* GaAl2P3 (space group P3m1), +0.8% uniaxial strain along [0001]: r2SCAN (remark: without LO-TO splitting) top zone-centre optical mode 448 cm⁻¹
* Ta2W6NbCo (space group Amm2): HSE06 electronic DOS in a window of about ±0.2 eV centered on the Fermi energy 0.417 states/eV per atom, electron spin polarization in an energy window around EF 7.83 %, largest on-site spin moment 2.018 μ_B
* In₂Ti₃Ta₃ (space group I4mm): PBEsol (remark: without LO-TO splitting) top zone-centre optical mode 251 cm⁻¹
* TaZrSi (space group P6̄2m): rev-vdW-DF2 volume 18 Å³/atom
* ordered Sn₀.₇₅Ge₀.₂₅O₂ (space group Immm), (001)-plane biaxial strain: -1.6%: HSE06 longest center-to-vertex distance in the O coordination polyhedron 2.080 Å, relative change in the (001) interplanar spacing 0.535 %
* Ge₂Bi₂Se₅, ultrathin sheet, ε_biax = +1% in plane: LDA directional harmonic mean hole mass ⟨1/mh*⟩⁻¹ 0.723 m₀, strain energy per atom 1.433 meV atom⁻¹, mean in-plane stress (σxx + σyy)/2 (negative in compression) 1.587 N/m
* RhCs₂Cl₄IBr (space group I4mm): vdW-DF-C09 electronic DOS in a window of about ±0.2 eV centered on the Fermi energy 1.082 states/eV per atom, electron spin polarization in an energy window around EF -46.71 %, largest on-site spin moment 0.410 μ_B
* β1-AlCu₃ (space group Fm3̄m), (110)-plane biaxial strain: +1.5%: SCAN+rVV10 calculated VBM–CBM gap 0.0 eV
* AlInS3 (space group R3m), on the lattice of AlInSe3: HSE06+D3 calculated minimum direct band gap 2.473 eV
* PtZrSe₃Te (space group Cm), under an applied pressure of 0.5 GPa: HSE06+D3(BJ) electronic DOS in a window of about ±0.2 eV centered on the Fermi energy 0.081 states/eV per atom
* Cu₄AgCo₃ (space group Pmm2): SevenNet-l3i5 (machine-learned potential) lowest zone-centre optic mode frequency (negative when imaginary) 65.20 cm⁻¹
* C₅H₈N₄O₄ (space group Cc), under an applied pressure of 2 GPa: MGGAC me* 3.62 m₀
* Co₂Y₂Mg₃ (space group Cmmm): r2SCAN electronic DOS in a window of about ±0.2 eV centered on the Fermi energy 0.662 states/eV per atom
* Cu₄AgDy (space group F4̄3m), (111)-plane biaxial strain: +2%: OFR2 electron spin polarization in an energy window around EF -59.58 %, largest on-site spin moment 4.555 μ_B
* Sn₂CrO₆ (space group P4₂/mnm), uniaxial strain ε = -2.4% along [110]: WC electronic DOS in a window of about ±0.4 eV centered on the Fermi energy 0.241 states/eV per atom, electron spin polarization in an energy window around EF 99.98 %, largest on-site spin moment 1.923 μ_B
* AlK₃P₂ (space group C2/c): PBEsol (remark: doubtful) static relative permittivity 9